DFT results

According to r2SCAN, Ac$_{2}$Se$_{3}$ in Pnma, #62 has a volume of 31.3 Å³/atom.